DFT results

At the DFT-PBEsol level, the (11-20) face of Cd2Hg2SSe3 (space group P3m1) (d_slab = 10.7 Å) shows an ionization potential (IP) of 5.6 eV.
At the TM level, K substituting for Li in a sheet of Li2PdI6 (1 in every 8 substituted) shows an ionization potential (IP) of 6.3 eV.
At the r2SCAN+D3(BJ)-ATM level, a 2D form of PdSe6I2 (space group P-1) (layer count 1) shows an ionization potential (IP) of 5.8 eV.
At the DFT (LDA) level, a 2D form of ZrP2O6F2 (space group P-3m1) (layer count 1) shows an ionization potential (IP) of 8.2 eV.
At the rVV10 level, a 2D form of Hf2SnSe6 (space group P-31m) (layer count 1) shows an ionization potential (IP) of 5.9 eV.
At the DFT-PBEsol level, the (11-20) face of CdHgS2 (space group P3m1) (d_slab = 6.2 Å) shows an ionization potential (IP) of 5.9 eV.
At the DFT-PBEsol level, the (110) face of ZrSnS4 (space group Imma) (d_slab = 5.1 Å) shows an ionization potential (IP) of 6.0 eV.
At the HLE17 level, the (110) face of B2NP (space group Pmc21) (d_slab = 12.5 Å) shows an ionization potential (IP) of 6.5 eV.
According to HISS, the (11-20) surface of InGa3BP5 (space group R3m) (3.8 Å film) has an ionization potential (IP) of 6.1 eV.
According to MVS, the (110) surface of Sn4GeSe5 (space group I4) (13.1 Å film) has an ionization potential (IP) of 4.3 eV.
At the hybrid DFT (HSE06) level, the (10-10) surface of Cs2ThI6 (space group P-3m1) (21.7 Å film) shows an ionization potential (IP) of 6.3 eV.
At the HISS level, the (11-20) face of SrRhF6 (space group R-3m) (d_slab = 7.2 Å) (remark: doubtful: this k-mesh is coarse for a metal) shows an ionization potential (IP) of 10.4 eV.
At the DFT (r2SCAN) level, a neutral Ga-on-Te antisite (site 6 of 6) in a sheet of InGa2Te3 (supercell size: 36 atoms) (remark: doubtful) shows an ionization potential (IP) of 4.9 eV.
At the HSE06+D3(BJ) level, a sheet of UB2O6 (space group C2/c) (1 layer) shows an ionization potential (IP) of 9.3 eV.
At the DFT (r2SCAN) level, the (10-10) face of rhombohedral BaBiO3 (d_slab = 3.6 Å) shows an ionization potential (IP) of 5.2 eV.
At the DFT (r2SCAN) level, the (101) face of scheelite-type LuVO4 (space group I41/a) (d_slab = 9.0 Å) shows an ionization potential (IP) of 6.4 eV.
According to DFT-PBEsol, the (001) face of TlAt (space group Fm-3m) (d_slab = 14.0 Å) has an ionization potential (IP) of 5.0 eV.
At the DFT-PBEsol level, the (001) surface of Li9BiSb2 (space group Immm) (13.9 Å film) shows an ionization potential (IP) of 3.7 eV.
At the EV93 level, the (11-20) surface of HgZn4STe4 (space group R3m) (4.3 Å film) shows an ionization potential (IP) of 5.1 eV.
At the HISS level, the (100) surface of Rb2CdF2Cl2 (space group I4/mmm) (4.6 Å film) shows an ionization potential (IP) of 7.9 eV.
According to DFT (LDA), a 2D form of PbZnTe2 (space group R3m) (layer count 1) (remark: doubtful) has an ionization potential (IP) of 5.7 eV.
According to DFT (r2SCAN), a sheet of TiS3 has an ionization potential (IP) of 5.6 eV.
According to vdW-DF-C09, the (010) face of ZnSnPSb (space group Cc) (d_slab = 8.4 Å) has an ionization potential (IP) of 4.8 eV.
According to DFT (r2SCAN), the (100) surface of BaSrW2O8 (space group I-4m2) (11.8 Å film) has an ionization potential (IP) of 7.5 eV.